DFT results

Crystal  Case  Method  Remark  ⁶⁹Ga A-tensor eigenvalue of least magnitude [MHz]  ⁶⁹Ga principal hyperfine coupling constant (second largest in magnitude) [MHz]  ⁶⁹Ga principal hyperfine coupling constant (largest in magnitude) [MHz]
GaN (gallium(III) nitride)  manganese–sulfur complex (Mn_Ga–S_N), charge 0, spin 5/2, about Cs symmetry, nucleus: Ga with 4 N at 1.91 to 1.97 Å, 3.3 Å from the atom with the most spin  HSE06  the isotropic part lacks core polarization  8.15  8.57  10.6